Calculated properties

According to PBE, Cs2AgAuBr6 (cesium silver gold bromide) [I4/mmm, no. 139] has a calculated minimum vertical gap between the valence and conduction bands of 0.78 eV.
At the r2SCAN level, Cs4CoO2I [Cmmm, no. 65] shows a formation energy of -1.32 eV atom⁻¹.
At the HSE06 level, KBaTa2S6 [P-3m1] shows a calculated bandgap of 0.00 eV.
According to r2SCAN, Mo3B2C [Cmmm] has a calculated bandgap of 0.00 eV.
At the r2SCAN level, TaIrGe (tantalum iridium germanide) [Pnma, no. 62] shows an average volume per atom of 15.4 Å3/atom.
At the r2SCAN+U level, CsMoCl4 (cesium molybdenum chloride) [Amm2, no. 38] shows a max. atomic moment of 2.08 Bohr magnetons, a saturation magnetisation μ_0M_s of 0.00 T and a lowest energy among non-FM spin configurations, referenced to FM of -39 meV per magnetic atom.
According to r2SCAN, Li3SCl [Pmc2_1, no. 26] has a formation energy of -1.65 eV atom⁻¹.
According to r2SCAN, SrEuOs4P4 [P4/mmm] has a formation energy of -0.77 eV atom⁻¹.
According to r2SCAN+U, Li5Mn4O10 (lithium manganese oxide) [P1, no. 1] has a max. atomic moment of 3.26 Bohr magnetons, a saturation magnetisation μ_0M_s of 0.00 T and a lowest energy among non-FM spin configurations, referenced to FM of -2 meV per magnetic atom.
At the r2SCAN level, LaYNb2O8 (lanthanum yttrium niobium oxide) [C2, no. 5] shows an average volume per atom of 13.1 Å3/atom.
At the PBE level, Zr2B2H3 [R-3m, no. 166] shows an average volume per atom of 8.3 Å3/atom.
According to PBE, the Na-Li-Ba compound Na2Li2Ba [I4/mmm, no. 139] has a formation energy of 0.04 eV atom⁻¹.
According to r2SCAN, Cu3Mn3O8 (copper manganese oxide) [R-3m, no. 166] has a density of 5.72 g/cc and a crystal binding energy relative to isolated atoms of 4.66 eV atom⁻¹.
According to r2SCAN, MgNi3B2 (magnesium nickel boride) [P6/mmm, no. 191] has a density of 6.08 g/cc, an energy relative to the most stable decomposition products of 87 meV per atom, a crystal binding energy relative to isolated atoms of 4.98 eV atom⁻¹ and a N(E_F) of 0.41 per eV per atom.
According to r2SCAN, Eu2SF2 [P-3m1] has a density of 6.22 g/cc, an energy relative to the most stable decomposition products of 19 meV per atom and a crystal binding energy relative to isolated atoms of 5.23 eV atom⁻¹.
At the HSE06 level, SnP2S [Pmn21] shows a calculated bandgap of 0.62 eV.
According to r2SCAN+rVV10, CaC3 (calcium carbide) [R-3m, no. 166] has a magnetic moment per atom of 0.00 μB/atom.
According to PBE, UPTe [I4/mmm, no. 139] has a formation energy of -0.76 eV atom⁻¹.
At the PBE level, InAs [I-42d] shows a magnetic moment per atom of 0.00 μB/atom.
At the HSE06 level, cubic Ba2BiTaO6 shows an average volume per atom of 15.9 Å3/atom.
According to r2SCAN+U, Co3NbO6 (cobalt niobium oxide) [R3, no. 146] has an average volume per atom of 10.3 Å3/atom.
According to r2SCAN, the Mn-Fe-Co-Pt compound MnFeCoPt [F-43m, no. 216] has a max. atomic moment of 3.83 Bohr magnetons, a saturation magnetisation μ_0M_s of 2.10 T, a magnitude of the spin polarisation P at the Fermi energy of 41 % and a lowest energy among non-FM spin configurations, referenced to FM of 118 meV per magnetic atom.
According to r2SCAN+rVV10, Ca5Sn3H (calcium tin hydride) [I4/mcm, no. 140] has a density of 3.76 g/cc, an energy relative to the most stable decomposition products of -15 meV per atom, a crystal binding energy relative to isolated atoms of 3.43 eV atom⁻¹ and a N(E_F) of 0.65 per eV per atom.
At the r2SCAN0 level, nitratine (NaNO3) [R-3c, no. 167] shows a calculated minimum vertical gap between the valence and conduction bands of 6.74 eV, a density of 2.35 g/cc and an energy relative to the most stable decomposition products of -242 meV per atom. Experiment gives it a density of 2.26 g/cm³ (293 to 298 K).
At the r2SCAN+U level, Rb2NiPtF6 (rubidium nickel platinum fluoride) [P4/mmm, no. 123] shows a density of 5.88 g/cc.
According to r2SCAN+U, cryolite-type Na3MnF6 has a formation energy of -2.95 eV atom⁻¹.
At the r2SCAN+rVV10 level, Pb2BiTe4 [R-3m] shows a density of 7.62 g/cc, an energy relative to the most stable decomposition products of 51 meV per atom and a crystal binding energy relative to isolated atoms of 3.01 eV atom⁻¹.
At the r2SCAN level, Li2SiAs2 [Ibam, no. 72] shows an average volume per atom of 20.0 Å3/atom.
According to PBE, Ba3CeNiO6 (barium cerium nickel oxide) [R-3c, no. 167] (compare: mixture) has an equilibrium volume V_0 (GGA-PBE) of 16.54 Å3/atom, an energy of formation calculated with the PBE functional of -2.492 eV atom⁻¹ and a highest PBE-calculated magnetic moment on any atom of 1.48 Bohr magnetons.
According to PBE, Ac2O2Se [I4/mmm] has a calculated minimum vertical gap between the valence and conduction bands of 2.67 eV.
At the r2SCAN+rVV10 level, Li2Th3P4 (lithium thorium phosphide) [R-3m, no. 166] shows an average volume per atom of 22.5 Å3/atom.
At the r2SCAN+rVV10 level, LaZrSb [P4/nmm] shows a formation energy of -0.98 eV atom⁻¹.